* Tl-substituted 3C-SiC (F-43m) at a doping level of 1.5×10²¹ atoms/cm³ (3.12% of C lattice positions), periodic array of neutral dopants, at the undoped r2SCAN lattice, no spin-orbit coupling: TASK on r²SCAN geometries (remark: not checked against measurements) calculated mean energy of the minority-spin Tl p level in the gap relative to the VBM 2.01 eV, calculated minority-spin Tl p gap-level bottom above the VBM 1.62 eV, calculated top of the minority-spin Tl p level in the gap above the valence band edge 2.33 eV, filling fraction of the minority-spin Tl p state in the bandgap 65 %, minority-spin Tl p gap-level weight on Tl 32 %